Computed values

| formula | system | functional | remark | reaction energy for separately adsorbed reactants and products [eV] |
|---|---|---|---|---|
| reaction H2* → 2 H* on Mo(110) precovered with 1.7 PhMe per nm² | supercell area of 1.75 nm² | rev-vdW-DF2 | not checked against measurements; the search may have missed a lower arrangement of the layer | -1.11 |